Simulation summary

r²SCAN+rVV10 predicts that monoclinic Ir₅Ta (C2/m) has a calculated energy band gap of 0.00 eV. DFT-PBEsol predicts that orthorhombic B₄MoV (Immm) has an incompressibility of 312 GPa. DFT (r2SCAN) gives tetragonal HfO₈TiZr₂ (I-42m) (under biaxial strain of +2% in the (001) plane) (remark: without LO-TO splitting) a top zone-centre optical mode of 725 1/cm. DFT (LDA) gives orthorhombic CdCu₂Se₂SiTe₂ (Fmm2) a Debye temperature from elastic constants of 241.0 K.